Q: What does r²SCAN give for the (103) surface of Sc4AgZn3 in P4/mmm?
A: The work function is 3.74 eV.

Q: What does r²SCAN give for MoCrP2 in Pmn21?
A: The density is 6.20 g/cm³, the energy above competing phases is 82 meV/atom, the cohesive energy is 4.53 eV/atom and the states at Fermi level is 0.51 per eV per atom.

Q: What does r²SCAN give for AcHf2N3 in Immm?
A: The net moment is 0.00 μB/atom.

Q: What does r²SCAN give for the (0001) surface of LaMgAl4 in P6/mmm?
A: The surface energy is 1.04 J/m2.

Task: estimate the HSE result for SnGe₄Te₄Se in R3m.
Answer: calculated least direct gap 0.75 eV and calculated band gap with spin-orbit coupling 0.67 eV

Task: estimate the the study of a defect (r2SCAN+rVV10, against HSE06's band edges) result for S-site Sb in Ag₂S₃ in Fdd2.
Answer: defect's formation energy in mid-gap, under the growth that favours it 0.09 eV

Q: What does the study of doping limits (r2SCAN+rVV10, against HSE06's band edges) give for Zn₃BeSe₄ in P4̄3m?
A: The n-type doping limit below the conduction-band bottom is 0.51 eV.

Task: estimate the r²SCAN result for Ce₂Mo₂C₃(3 1 1̄) surface in C2/m (remark: on (31−1), next to Ce and Mo).
Answer: energy of H2's fragments side by side in r2SCAN -1.74 eV